When O$_{3}$ on C-type (bixbyite) Y$_{2}$O$_{3}$(111) after fluorination to 9.3 F per square nanometre (intact molecule, surface coverage 0.52 nm^-2) is calculated with rev-vdW-DF2//r2SCAN+rVV10 (remark: not checked against measurements; the gap nearly closes, so it's sensitive to the cell and method; one of several forms of this termination), the ΔE$_{ads}$ (negative means binding) is -0.76 eV.

When CH$_{2}$C(CH$_{2}$)NC on the Ni-terminated (100) surface of δ-Ni$_{2}$Si (axes b < a < c) bearing 8.6 SiCl species per nm² (A = 1.05 nm²) is calculated with rev-vdW-DF2 (remark: this method missed its lab check on clean surfaces; the layer has a lower arrangement that the search missed; it binds differently on the clean surface), the adsorption energy penalty vs. the clean surface (positive = weaker binding) is 3.46 eV.

We ran DD-RSH-CAM on the Br$_{\mathrm{F}}$ defect in tetragonal magnesium difluoride (remark: a further charge may be stable) and found that its q$_{min}$ (lowest stable charge state) is 0.00 e.

We ran DFT-r2SCAN on Ti substituting on the Si site at the (211) twin interface in C11b-type WSi$_{2}$ (substitutional at the most compressed Si site, one solute per 0.85 nm²) (remark: not checked against measurements) and found that its segregation energy relative to a substitutional site in bulk WSi$_{2}$ (negative = favorable segregation) is -0.29 eV.

When the reaction Ru(acac)2(CO)2* → Ru(acac)2(CO)* + CO* on Ru(10-15) precovered with 10.6 B per nm² (1.69 nm² cell, acac: acetylacetonate) is calculated with harmonic transition-state theory on RPBE//rev-vdW-DF2 (remark: the surface itself rearranges; the search may have missed a lower arrangement of the layer; DFT didn't follow the whole path; may be too fast, as any rise to the separated fragments isn't counted), the log10 k$_{fwd}$ (s⁻¹) at 200 °C is 5.8, the log10 k$_{fwd}$ (s⁻¹) at 300 °C is 7.2, the log10 k$_{fwd}$ (s⁻¹) at 400 °C is 8.1 and the log10 of the reaction probability per incident gas molecule at 300 °C is -14.1.

When a surface Si atom (bonded to 4 Ni and Si, and to O of the adsorbate; level with the adsorbate-free surface's top heavy atom) beside intact adsorbed SiMe3(OH) on bare NiSi(010), in the setting Pnma, whose b is the shortest axis (coverage 0.89 per nm²) is calculated with r2SCAN on r2SCAN+rVV10 geometries (remark: the thin slab distorts; the surface is metastable, as it has a lower form), the ground-state q$_{Bader}$(Si) is 0.80 e and the net Bader charge of the core-ionized silicon atom, core-hole charge included is 0.10 e.

When a C atom (in C5H12CuSi; bonded to 2 H, C and Cu) of the adsorbed product of the step O-H* + Cu(hfac)(vtms) → O-Cu(vtms)* + Hhfac (vtms = vinyltrimethylsilane) on hydroxylated ($\bar{1}$11) face of monoclinic-phase HfO$_{2}$ bearing 2.3 terminal and 2.3 bridging OH groups per square nanometer (0.76 nm⁻² coverage) is calculated with r2SCAN ΔSCF on r2SCAN+rVV10 geometries (remark: its lab check passed, but had no case like this; the product may have lower forms), the C 1s core-level binding energy (CLBE, from the surface's pre-adsorption vacuum level, aligned to one measured peak) is 289.83 eV.

We ran DFT-r2SCAN on Ti diffusion along the coincidence interface of Ru(0001) with Si-terminated 3C-SiC(111) (4:3 lattice match, 30° rotation, strains of 1.4% and 1.4% in SiC) (remark: this method missed its lab check; an idealized interface) and found that its E$_{m}$ of the substitutional Ti–Ru vacancy pair along [2$\bar{1}$$\bar{1}$0] is 2.54 eV, its E$_{m}$ of the substitutional Ti–Ru vacancy pair along [01$\bar{1}$0] is 2.54 eV, its E$_{m}$ of the Ti interstitial/interstitialcy along [2$\bar{1}$$\bar{1}$0] is 1.78 eV and its E$_{m}$ of the Ti interstitial/interstitialcy along [01$\bar{1}$0] is 1.78 eV.